First-principles data

With DFT-HSE06, we obtain for a Zr dopant on an Al site next to a Mg dopant on an Al site in wurtzite aluminium nitride [P63mc, hexagonal] (energetically preferred configuration in each charge state) (remark: not checked against measurements) a change in formation energy at a hydrostatic volume change of -1.5% (charge -1, Fermi level at the valence band top) of 281 meV, a change in formation energy at a hydrostatic volume change of +1.5% (charge -1, Fermi level at the valence band top) of -276 meV, a change in formation energy at -2% biaxial strain in the (001) plane (charge -1, Fermi level at the valence band top) of 982 meV, a change in formation energy at +2% biaxial strain in the (001) plane (charge -1, Fermi level at the valence band top) of -992 meV, a change in formation energy at -1% strain under uniaxial stress along [100] in the most favourable orientation (charge -1, Fermi level at the valence band top) of 166 meV and a change in formation energy at +1% strain under uniaxial stress along [100] in the most favourable orientation (charge -1, Fermi level at the valence band top) of -189 meV.

Calculations on CH2N adsorbed on the Ru/Si-terminated (110) facet of RuSi with CsCl-type structure at an Si precoverage of 14.4 per nm² (surface cell area 0.97 nm²) with r2SCAN+rVV10//rev-vdW-DF2 (remark: the same calculation in rev-vdW-DF2 missed its lab check on clean surfaces) yield a formation energy (against CH4(g), NH3(g) and H2(g)) of 0.61 eV and a change in adsorption energy from the clean surface (positive if weaker) of -0.57 eV.